Calculated properties

Within rev-vdW-DF2, supported Nb_4 cluster on bare β-phase Si₃N₄(0001) (most stable configuration found, no reaction with the surface) (remark: the same calculation in r2SCAN+rVV10 missed its lab check; an atom lies within the surface; a cluster fell apart in this method; the surface is metastable, as it has a lower form) is found to have an energy per atom relative to the bulk metal of 0.13 eV.
a 3-atom Pd cluster on bare TiC(100) (lowest form found, unreacted with the surface) was studied in r2SCAN+rVV10 (remark: this method missed its lab check; this method wrongly makes the bulk metal magnetic), where its energy per atom relative to the bulk metal equals 0.61 eV.